NaBiCl4 (C2/c) | r²SCAN+rVV10 | distance to the convex hull: 24 meV/atom | cohesive energy: 3.00 eV/atom | ρ: 3.49 g/cc | ΔE_f with SOC: -1.442 eV/atom
INiO6Sc (P-31c) | DFT-r2SCAN | effective mass of electrons: 2.20 m₀
MgTi2 (I4/mmm) | DFT-r2SCAN | size of the Ti NMR quadrupolar coupling C_Q: 5.94 MHz | highest pure quadrupole resonance frequency of titanium: 1.27 MHz
CdScSn (Cmmm) | DFT-r2SCAN | Sn 5p orbital occupancy per atom: 3.3 | mean energy of the filled tin 5p states measured from the Fermi level: -2.92 eV
As2NiPd3 (Ibam) | DFT-r2SCAN | mean atoms-in-molecules (AIM) charge on Ni: 0.15 e | mean atoms-in-molecules (AIM) charge on Pd: -0.04 e | mean atoms-in-molecules (AIM) charge on As: -0.01 e
As4AuSi2 (I-42m) | DFT-r2SCAN | V/N: 21.8 Å³ per atom
CoCuF6Na2 (P21/c) | r²SCAN+U | hole effective mass along [010]: 1.5 m₀ | hole effective mass along the a axis: 1.9 m₀
In16Ni3Y4 (P4/mmm) | DFT-r2SCAN | ρλ along the worst axis: 43.5 ×10⁻¹⁶ Ω m²
Fe4P12Pa (Im-3) | DFT-HSE06 | computed direct gap E_g^dir: 1.29 eV
F8HgNa5 (I-4) | DFT-r2SCAN | total magnetic moment per atom: 0.00 μB/atom
GeNbRhRu (I-4m2) | DFT-r2SCAN | Nb 4d orbital occupancy per atom: 4.1 | mean energy of the filled niobium 4d states measured from the Fermi level: -3.58 eV | Ru 4d orbital occupancy per atom: 7.4 | mean energy of the filled ruthenium 4d states measured from the Fermi level: -2.84 eV | Rh 4d orbital occupancy per atom: 8.3 | mean energy of the filled rhodium 4d states measured from the Fermi level: -3.36 eV
Co3O7P (R3m) | r²SCAN+U | effective mass of electrons: 25.00 m₀